First-principles data

hexagonal La2O3 (P-3m1, No. 164), Si–Sr defect pair (SiLa–SrLa), q = 0 / r²SCAN / Bader charge of La (one atom 3.6 Å from the defect's centre): 2.11 e / Bader charge of O (one atom 4.3 Å from the defect's centre): -1.45 e / Bader charge of O (mean over 2 atoms 4.4 Å from the defect's centre): -1.40 e / Bader charge of O (one atom 4.8 Å from the defect's centre): -1.37 e / Bader charge of La (mean over 2 atoms 5.0 Å from the defect's centre): 2.08 e / Bader charge of O (one atom 5.3 Å from the defect's centre): -1.40 e